DFT results

Au3In2Bi (Cmcm), (010) surface, 7.7 Å film; GGA-PBEsol; theoretical energy band gap 0.00 eV
Mg3SSe2(100) surface (Immm, No. 71), 3.8 Å thick; GGA-PBEsol; theoretical energy band gap 2.01 eV
Ti2TaBi(110) surface (P4/mmm, No. 123), 4.9 Å thick; HISS; theoretical energy band gap 0.00 eV
Mg4Hg6Te3S5Se2 (C2, No. 5); HSE; theoretical energy band gap 1.10 eV